Calculated properties

Task: estimate the HSE result for O-site vacancy in the amorphous phase of InGaZnO4 (mean over 6 sites with 3 In + 1 Ga around the O site) (remark: a learned potential made the glass; not checked against measurements; the RPA puts such levels lower in energy; some of its traps are shallow in r2SCAN, and may ionise in a larger cell).
Answer: charge-state transition level (+2/0) under the CBM 0.00 eV, E_C − ε(+2/0) after any downhill hop in each charge state -0.34 eV and ε(+2/0) below the CBM, with both charge states at the same site 0.04 eV